Calculated properties

Compound & Space group & Case & Functional & Remark & Result \\
\hline
CaZn2GaAl & Imm2 & (100) surface, 10.2 Å film & vdW-DF-cx & doubtful: it includes the strain energy of another functional's geometry & surface formation energy 1.4 J m⁻² \\
orthorhombic scandium aluminum oxide (Sc3AlO) & Pmmm, orthorhombic & - & HSE & - & calculated energy band gap 0.0 eV \\
tetragonal Rh-Pt-Ni compound RhPtNi2(110) surface & P4mm, tetragonal & 7.5 Å thin film & r²SCAN & - & net magnetic moment μ 0.8 μB/atom \\
trigonal nickel gold indium antimonide (Ni2AuInSb) & P3m1, trigonal & (11-20) surface plane, 8.5 Å thin film & GGA-PBEsol & - & DOS within ~0.2 eV of E_F 0.545 states/eV per atom \\
hexagonal Sc-Zr-Cu-Ga compound ScZrCu4Ga2(11-20) surface & P-6m2, hexagonal & 6.2 Å thin film & HSE & doubtful: it includes the strain energy of another functional's geometry & surface formation energy 1.7 J m⁻² \\
HfPtPd2 & I4/mmm & (100) surface, 9.9 Å film & r²SCAN & - & average nearest-neighbor distance 2.733 Å; height difference between the highest and lowest nuclei in the film 7.935 Å; shortest interatomic contact 2.668 Å \\
monoclinic barium strontium chromium oxide (BaSrCrO4) & P21/m, monoclinic & (010) surface plane, 14.4 Å thin film & HSE & - & valence band maximum below the vacuum level 4.9 eV \\
monoclinic Mo3S2SeTe3 & Cm, monoclinic & In-for-Mo substitution (next to 1 S, 2 Se and 3 Te), 1 in every 15 substituted & PBEsol+DMFT & - & maximum long-time d-shell magnetic moment in the paramagnetic phase 0.350 μ_B; maximum instantaneous local moment of a d shell 1.802 μ_B \\
Ta3Si5Ge & C2 & - & r²SCAN & - & mean bond length at the Si site for 14-fold coordination 2.860 Å; mean bond length at the Ge site for 14-fold coordination 2.869 Å \\
tetragonal Hf-Zn compound Hf2Zn & I4/mmm, tetragonal & Zr-for-Hf substitution, 1 in every 18 substituted & N12 & - & DOS within ~0.4 eV of E_F 0.737 states/eV per atom \\
rhombohedral strontium nickel iridium oxide (Sr3NiIrO6) & R-3c, rhombohedral & neutral Ir interstitial, 44-atom host supercell & LDA & - & total spin moment m_s of the cell 10.99 μ_B; largest on-site spin moment 1.480 μ_B \\
monoclinic strontium calcium oxide (SrCa5O6) & C2/m, monoclinic & (010) surface plane, 15.4 Å thin film & HSE & - & electron affinity 1.2 eV \\
ordered Hg0.75Zn0.25S & - & (010) surface slab, roughly 8 angstroms thick, using the ordered phase's crystallographic axes & HSEsol & - & valence band maximum below the vacuum level 6.3 eV \\
trigonal Ti-Co-Ga compound Ti3Co2Ga3 & P31m, trigonal & - & LDA & - & DOS within ~0.4 eV of E_F 0.603 states/eV per atom \\
orthorhombic Ti-W compound TiW3(010) surface & Immm, orthorhombic & 6.6 Å thin film & LDA & - & E_vac − E_F 5.0 eV \\
MgVN2 & R-3m & (11-20) surface, 5.8 Å film & GGA-PBEsol & - & DOS within ~0.2 eV of E_F 0.516 states/eV per atom; largest on-site spin moment 0.000 μ_B \\
cubic Zr-Au-Ga compound ZrAu2Ga(110) surface & Fm-3m, cubic & 4.6 Å thin film & HISS & - & DOS within ~0.2 eV of E_F 0.551 states/eV per atom \\
tetragonal Nb-Pt-Ni compound Nb2PtNi & P4/mmm, tetragonal & neutral antisite Pt on the Nb sublattice, 32-atom supercell, elemental reference states & GGA-PBEsol & - & formation energy E_f -0.1 eV \\
monoclinic SrInClBr2(010) surface & P21/m, monoclinic & 7.1 Å thin film & HSE & - & surface formation energy 0.2 J m⁻² \\
orthorhombic CCdTS & Fmm2, orthorhombic & - & HSE & - & V/N 22 Å3/atom \\
tetragonal Pd-Ni-Cu compound PdNiCu(110) surface & I4mm, tetragonal & 9.4 Å thin film & GGA-PBEsol & - & net magnetic moment μ 0.3 μB/atom \\
cubic iron(111) surface & Fm-3m, cubic & 7.9 Å thin film & rMS-RPBEl & doubtful & largest on-site spin moment 2.887 μ_B \\
tetragonal Ti-Pd compound Ti3Pd5 & P4/mmm, tetragonal & Be-for-Pd substitution (next to 2 Pd and 8 Ti), doped with 5% beryllium & r²SCAN & - & lattice constant a 3.264 Å; cell parameter along the c axis 11.43 Å; avg. dopant–NN distance (10 neighbors) 2.743 Å; relative change in volume per atom -0.815 % \\
tetragonal niobium molybdenum nitride (NbMoN) & P4/nmm, tetragonal & (100) surface plane, 12.3 Å thin film & HSE & doubtful: it includes the strain energy of another functional's geometry & surface formation energy 3.3 J m⁻² \\
orthorhombic magnesium zinc tin oxide (Mg3ZnSn2O8) & Imm2, orthorhombic & neutral Sn interstitial, 28-atom supercell, elemental reference states & HSE & doubtful: it includes the strain energy of another functional's geometry & formation energy E_f 7.1 eV \\
W3MoS6Se2 & Imm2 & Cl substituting for Se, 1 in 4 & rMS-RPBEl & doubtful: it includes the strain energy of another functional's geometry & substitution energy 1.5 eV \\
monoclinic Na2MnGeO4 & Pc, monoclinic & Cu-for-Mn substitution, 1 in every 4 substituted & r²SCAN & - & calculated largest gap near E_F 1.420 eV; calculated energy gap between occupied and unoccupied states 0.024 eV \\
hexagonal Sr-La-Cu compound SrLa2Cu6 & P6/mmm, hexagonal & - & GGA-PBEsol & - & lowest optical phonon frequency at Γ (imaginary shown as negative) 83.42 cm^-1 \\
Sn2Ge4SeTe5 & Pm & neutral Sn interstitial, 48-atom cell & r²SCAN & - & largest atomic shift in the host crystal 2.443 Å \\
monoclinic Ba-Sc-Bi compound Ba3Sc2Bi4 & C2/m, monoclinic & - & MS0 & doubtful: it includes the strain energy of another functional's geometry & enthalpy of formation -0.9 eV/atom \\
monoclinic In-Au-Sn compound In2Au2Sn(010) surface & P21/m, monoclinic & 7.1 Å thin film & r2SCAN+SOC & - & calculated energy band gap 0.0 eV \\
Fe5Sn & P-3m1 & (10-10) surface, 7.1 Å film & HISS & - & E_vac − E_F 3.8 eV \\